Compound; Symmetry; System; Functional; Remark; Result
wurtzite gallium nitride; -; B_Ga-As_N complex, ground-state configuration in each charge state; r²SCAN; not checked against measurements; "donor level (+1/0) above Ev 0.25 eV; pressure coefficient of ε(+1/0) − EV -3 meV/GPa; shift per unit pressure of the (+1/0) trap depth measured from the conduction band edge, EC − ET 39 meV/GPa"
zinc-blende AlAs; F-43m; Sn on As's site; DD-RSH-CAM; this method missed its lab check; "donor level (+1/0) above Ev 0.41 eV; donor level (+1/0) below Ec 1.83 eV; acceptor level (0/-1) above Ev 0.93 eV; acceptor level (0/-1) below Ec 1.30 eV"